Computed values

Within ωB97M-V without VV10//ωB97X-D3(BJ), gaseous NbFCl4 (name: tetrachlorofluoroniobium) (remark: not checked against measurements) is found to have a mean static electronic polarizability of 15.3 Å³.
The band of the symmetric Hf-Cl stretch of Cl bonded to Hf (one mode per cell) at the reacting site after the step HfCl4 → HfCl3* + Cl* on Al(111) (clean) (1.1 nm² cell) was studied in DFT-PBEsol (remark: the product may have lower forms), where its mean length of the stretching bonds equals 2.330 Å.
MeSO3H adsorbed on Si(100)-(2×1), with one OH and one H on each dimer, and every OH on the same side of the row (coverage 0.85 per nm², reacted: split into CH4SO2 (unbound) and O (on Si), 1 S-O bond opened) was studied in rev-vdW-DF2//r2SCAN+rVV10 (remark: not checked against measurements; other products may be lower), where its reactive adsorption energy from the gas (negative if exothermic) equals -2.45 eV.
Within harmonic transition-state theory on rev-vdW-DF2, the formation of Mo(HBr)N* from Mo(NH)Br* on the Mo/N-terminated (001) surface of β-Mo₂N (remark: this method missed its lab check on barriers; a lower path, on which other bonds change too, may exist; only an estimate, as no saddle converged) is found to have a log10 of the forward rate constant in s⁻¹ (200 °C) of -14.0, a log10 of the forward rate constant in s⁻¹ (300 °C) of -9.1, a log10 of the forward rate constant in s⁻¹ (400 °C) of -5.7 and a log10 of the backward rate constant in s⁻¹ (300 °C) of 10.6.
Within PBE0-D3(BJ) on r2SCAN+rVV10 geometries, one He atom in SiBCN glass (H atomic fraction 8%, model stoichiometry Si₂₈B₂₄N₅₄C₈H₁₀) (remark: not checked against measurements; the glass is a bond-switching model) is found to have a solution energy at the lowest site (from the free gas, negative if bound, median over 5 cells) of -0.05 eV.
Within HSE06 on r2SCAN geometries, the antiphase boundary on (110) in GaP [#216] (after sliding sideways from the ideal structure, under 2% tensile biaxial strain in the plane, repeated every 28 Å) (remark: not checked against measurements) is found to have a calculated band gap narrowing of 0.568 eV, a valence band edge relative to the perfect crystal's of 0.372 eV, a conduction band edge relative to the perfect crystal's of -0.197 eV and a calculated band gap without the fault of 2.118 eV.
Within PBE0-D3(BJ)//ωB97X-D3(BJ), the gas-phase ligand exchange Co(acac)2 + BH3 → CoH(acac) + BH2OC(CH3)(CHC(CH3)(O)) (acac: acetylacetonate) (remark: not checked against measurements) is found to have a transition-state enthalpy at 298 K (relative to the separated reactants, quartet path, step 1 of 2) of -87.1 kJ/mol.
a slab model of the antipolar orthorhombic Pbca HfO₂ (201) surface (free-standing, 3 cation layers) (indexed on a 10.0 × 5.2 × 5.0 Å cell, bare) was studied in one-shot HSE06 on r2SCAN+rVV10 orbitals and geometries (remark: not checked against measurements; the film left that phase as it relaxed, and what it became depends on the search), where its excess energy per surface area (mean of both faces, relative to the crystal) equals 1.389 J/m² and its energy relative to the bulk monoclinic (P21/c) phase equals 1126.0 meV per cation.
A Ga atom (bonded to 4 O; 3.58 Å from the defect) at interstitial H (charge +1; as a hydroxyl; nearest metals Ga at 2.5 Å, Zn at 2.5 Å, In at 3.0 Å, Ga at 3.4 Å and In at 3.4 Å) in amorphous multicomponent oxide with In, Ga and Zn cations in a mole ratio of 1:4:1 was studied in LAK on r2SCAN geometries (remark: such values missed their lab check; a learned potential made the glass), where its quadrupole coupling C_Q of ⁷¹Ga equals 19.6 MHz.
the gas-phase dissociation WF6 → WF5 + F was studied in ωB97M-V//ωB97X-D3(BJ) (remark: not checked against measurements), where its bond dissociation energy at 0 K equals 4.91 eV.
Within LC-ωPBE-D3(BJ)/SMD//B3LYP-D4, the aqueous oxidation of the Ga-P bond of Ga(OH)2(H2O)-PH2 (a cluster model of GaP) by H2O2 (3 further explicit waters, etchant at 1 mol/L, an alternative to the lowest path found, multistep oxidation) (remark: this method missed its lab check; the metal has fewer neighbors than in many solids, so may react far more easily than its film; the metal may hold too few waters; ωB97M-V's barriers on metals are below measured ones) is found to have a Gibbs energy barrier at 25 °C (largest rise from the reactants or any minimum reached first) of 141.3 kJ/mol.
A surface O atom (bonded to 2 Ga, and to In of the adsorbate; 0.3 Å below the adsorbate-free surface's top heavy atom) beside intact adsorbed (3-dimethylaminopropyl)dimethylindium on bare non-crystalline InGaZnO₄ (coverage 0.86 per nm²) was studied in r2SCAN+rVV10 (remark: one small patch, and a learned potential made the glass; partly dissociated, with a bond stretched by over 18%; at best metastable, as a reacted form is lower), where its shortest bond length O-Ga equals 1.82 Å, its longest bond length O-Ga equals 2.06 Å and its bond length O-In (to the adsorbate) equals 2.09 Å.
Li₂AuGe [#216] (r2SCAN structure) was studied in r2SCAN + Boltzmann transport with a constant mean free path (remark: this method missed its lab check), where its apparent carrier density from the size of the mean Hall coefficient at 295 K equals 3.12 ×10²² cm⁻³ and its Hall mobility at 295 K per nm of mean free path equals 1.82 cm²/(V s).
Off-center N on Si's site in HfSi2 [Cmcm] (the 4c Si site whose nearest neighbor is Si at 2.58 Å) was studied in RPBE + defect scattering theory (remark: not checked against measurements), where its residual resistivity in the dilute limit (averaged over directions) equals 60.5 μΩ cm per at.%.
polar orthorhombic ZrO₂ (space group 29) with a cation-site Ti fraction of 6.25% ((111) film at +2% biaxial strain, one quasi-random Zr30Ti2O64 cell, single domain, axis 1 the long one and 3 along the polarization as counted from fluorite) was studied in DFT-PBEsol (remark: not checked against measurements), where its piezoelectric constant e33 equals -1.86 C/m², its piezoelectric constant e31 equals -3.13 C/m², its piezoelectric constant e32 equals -2.42 C/m², its piezoelectric constant e15 equals -0.57 C/m² and its piezoelectric constant e24 equals 0.80 C/m².
breakdown of (CH₃)₂NNH₂ already adsorbed on rhodium (111) into N(CH₃)₂* and NH₂* was studied in non-spin-polarized r2SCAN+rVV10//rev-vdW-DF2 in VASP (remark: the same calculation in rev-vdW-DF2 missed its lab check; these minima needn't be the lowest), where its forward barrier from the local minimum just before the transition state equals 0.486 eV and its reverse barrier from the local minimum just after the transition state equals 1.600 eV.